Simulation summary

r2SCAN gives SrCaMgH6 [P3m1] an average volume per atom of 11.2 Å^3/atom.
PBEsol predicts that orthorhombic Sc-In compound Sc3In5 [Cmmm, No. 65] has an average volume per atom of 21.9 Å^3/atom.
PBEsol gives cubic calcium bismuth tantalum oxide (Ca2BiTaO6) [Fm-3m, No. 225] an average volume per atom of 15.0 Å^3/atom.
HSE06 gives orthorhombic Ag-Zn compound AgZn5 [Cmmm, No. 65] (-2.25% uniaxial strain along [010]) an average volume per atom of 15.2 Å^3/atom.
PET-OMat-S (machine-learned potential) predicts that Pb2GeMgTe4 [Cmmm] has an average volume per atom of 31.7 Å^3/atom.
r2SCAN predicts that tetragonal cesium sodium osmium oxide (CsNaOsO4) [I-4, No. 82] (+2% uniaxial strain along [001]) has an average volume per atom of 23.4 Å^3/atom.
HSE06 gives Cs2NaScCl6 [P4/mmm] (P4/mmm order with 67% unlike pairs) an average volume per atom of 30.1 Å^3/atom.
MACE-MPA-0 (machine-learned potential) predicts that hexagonal Sr-Ir-In compound SrIr2In9 [P6/mmm, No. 191] (+1.2% biaxial strain in the (11-20) plane) has an average volume per atom of 25.2 Å^3/atom.
HSE12s predicts that CaHfN2 [I41/amd] has an average volume per atom of 12.8 Å^3/atom.
PBEsol gives trigonal iridium cobalt palladium silicide (Ir2CoPdSi2) [P3m1, No. 156] (-2% biaxial strain in the (0001) plane) an average volume per atom of 12.8 Å^3/atom.
r²SCAN+rVV10 predicts that trigonal W3Se2Te4 [P3m1, No. 156] has an average volume per atom of 24.8 Å^3/atom.
MACE-MPA-0 (machine-learned potential) predicts that trigonal AlSiSb [P3m1, No. 156] has an average volume per atom of 26.6 Å^3/atom.